Computed values

alpha-quartz SiO$_{2}$, (Cu$_{\mathrm{i}}$–C$_{\mathrm{O}}$) defect complex, net spin 1 μB at charge -2 and 0 μB at charge -3, in a metastable form at charge -2
functional: r²SCAN
remark: one charge is never the lowest (negative U); an unsure charge correction; such values missed their lab check
emission linewidth at 0 K for hole capture by the -3 charge state: 0.54 eV

wurtzite AlN (space group P6$_{3}$mc), Cr$_{\mathrm{Al}}$, net spin 2 μB at charge +1 and 3 μB at charge 0
functional: r²SCAN
remark: such values missed their lab check
full width at half maximum of the emission band at 0 K for electron capture at charge +1: 0.61 eV
emission linewidth at 0 K for hole capture by the 0 charge state: 0.58 eV

m-HfO$_{2}$, (H$_{\mathrm{i}}$–Sn$_{\mathrm{Hf}}$) defect complex, net spin 0 μB at charge -1 and 1 μB at charge -2, in a metastable form at charge -2
functional: HISS
remark: one charge is never the lowest (negative U); the pair isn't bound at some charges; the host also self-traps holes; such values missed their lab check
emission linewidth at 0 K for hole capture by the -2 charge state: 0.64 eV

2H-WSe2 (space group P63/mmc), Ti on W's site, net spin 0 μB at charge 0 and 1 μB at charge -1
functional: HSE06
remark: the spin is unsure; such values missed their lab check
full width at half maximum of the emission band at 0 K for electron capture at charge 0: 0.03 eV
emission linewidth at 0 K for hole capture by the -1 charge state: 0.04 eV

alpha-Al$_2$O$_3$, aluminum-site bismuth, overall spin moment 1 μB when the defect charge is -1, 0 μB when it is -2
functional: HISS
remark: such values missed their lab check
emission linewidth at 0 K for hole capture by the -2 charge state: 0.69 eV

monoclinic Ga$_{2}$O$_{3}$, P$_{\mathrm{O}}$, on the O site with 3 Ga neighbours at a mean 1.91 Å, net spin 1 μB at charge +2 and 0 μB at charge +1, in a metastable form at charge +1
functional: DD-r²SCAN
remark: one charge is never the lowest (negative U); such values missed their lab check
full width at half maximum of the emission band at 0 K for electron capture at charge +2: 0.52 eV

alpha-Ge, (V$_{\mathrm{Ge}}$–In$_{\mathrm{Ge}}$) defect complex, net spin 0 μB at charge -1 and 1 μB at charge -2
functional: HSE06
remark: it has rearranged away from the named sites; the spin is unsure; depends on the cell's size; such values missed their lab check
full width at half maximum of the emission band at 0 K for electron capture at charge -1: 0.04 eV
emission linewidth at 0 K for hole capture by the -2 charge state: 0.04 eV

wurtzite GaN (space group P63mc), Si on Ga's site next to interstitial H, net spin 1 μB at charge +1 and 0 μB at charge 0
functional: DD-r²SCAN
remark: one charge is never the lowest (negative U); the pair isn't bound at some charges; such values missed their lab check
full width at half maximum of the emission band at 0 K for electron capture at charge +1: 0.59 eV

beta-Si$_{3}$N$_{4}$, (H$_{\mathrm{i}}$–Ti$_{\mathrm{Si}}$) defect complex, net spin 1 μB at charge 0 and 0 μB at charge -1, in a metastable form at charge -1
functional: DD-r²SCAN
remark: a lower electronic state was found; such values missed their lab check
emission linewidth at 0 K for hole capture by the -1 charge state: 0.64 eV

4H-SiC, (V$_{\mathrm{C}}$–Sc$_{\mathrm{Si}}$) defect complex, on the hexagonal site of C and the quasi-cubic site of Si, net spin 1 μB at charge 0 and 0 μB at charge -1
functional: HISS
remark: the spin is unsure; such values missed their lab check
full width at half maximum of the emission band at 0 K for electron capture at charge 0: 0.38 eV
emission linewidth at 0 K for hole capture by the -1 charge state: 0.41 eV

ZnGaInO$_{4}$ (space group P2/m), (V$_{\mathrm{In}}$–Sn$_{\mathrm{Ga}}$) defect complex, with its cations ordered, on the In site with 6 O neighbours at a mean 2.19 Å, net spin 2 μB at charge 0 and 1 μB at charge -1
functional: DD-r²SCAN
remark: one charge is never the lowest (negative U); the same atoms are lower as another defect; such values missed their lab check
full width at half maximum of the emission band at 0 K for electron capture at charge 0: 0.52 eV

rutile SnO2 (space group P42/mnm), Os on Sn's site, net spin 1 μB at charge +3 and 0 μB at charge +2
functional: r²SCAN
remark: one charge would lose its carrier to a band; such values missed their lab check
full width at half maximum of the emission band at 0 K for electron capture at charge +3: 0.43 eV